HNMe2 adsorbed on Ge(111), with one Cl on each top Ge atom, coverage 0.80 per nm², intact by RPBE-D3//r2SCAN+rVV10 (remark: not checked against measurements; the gap nearly closes, so it's sensitive to the cell and method) → adsorption energy (negative if bound) -0.25 eV
adsorbed AlCl3 on Al-terminated RuAl(100) carrying 16.7 pre-adsorbed O per nm², simulation cell of 1.07 nm² in the surface plane by RPBE//rev-vdW-DF2 (remark: the same calculation in rev-vdW-DF2 missed its lab check on clean surfaces; the surface itself rearranges; the layer rearranges into a lower form than its reference; it may split as it lands; the layer has a lower arrangement that the search missed) → adsorption energy (negative if bound) -1.92 eV
CuCl adsorbed on Al/Cu-terminated θ-CuAl2(101) by RPBE//rev-vdW-DF2 (remark: the same calculation in rev-vdW-DF2 missed its lab check) → adsorption energy (negative if bound) -2.79 eV, formation energy (against Cu(s), HCl(g) and H2(g)) -1.16 eV
HCOOH on clean InP(110), adsorbed without dissociation, 0.68/nm² by RPBE-D3//r2SCAN+rVV10 (remark: the same calculation in r2SCAN+rVV10 missed its lab check) → adsorption energy (negative if bound) -0.66 eV